DFT results

amorphous SiO2 with 4.1 OH per nm², band of the bend of OH bonded to Si (mixed with the Si-O stretch of OH bonded to Si; the lower in wavenumber of 2 such; 2 modes per cell) at the reacting site after the step O-H* + SiMe3Cl → O-SiMe3* + HCl, 1.5 nm² cell; r²SCAN+rVV10 (remark: such values missed their lab check in r2SCAN+rVV10; one small patch, and a learned potential made the glass; the product may have lower forms); position of the band's lowest-lying mode in the harmonic approximation 894 cm-1; upper end of the band's harmonic frequency range 925 cm-1; harmonic IR band position for out-of-plane polarization 895 cm-1; IR frequency in the harmonic approximation, with the E-field along the surface 916 cm-1